DFT-r2SCAN gives monoclinic In₂Al₃P₄Sb (Cm) an electron effective mass of 0.33 electron masses.
DFT-PBEsol predicts that orthorhombic Ca₃SnF₂ (Cmcm) (at a pressure of 1.5 GPa) (remark: doubtful) has an electron effective mass of 0.48 electron masses.
HSE06+D3 predicts that monoclinic naphthalene (P2₁/c) (at a pressure of 1.5 GPa) has an electron effective mass of 2.88 electron masses.
WC predicts that cubic Ca₂AlTaO₆ (Fm3̄m) (at the lattice parameters of Sr₂AlTaO₆) has an electron effective mass of 0.79 electron masses.